DFT results

- elementary step CCH₂CHCC* + * → CCHCHCC* + H* on Ir(100): rev-vdW-DF2 (remark: this method missed its lab check) reaction barrier measured from the adsorbed reactant 0.83 eV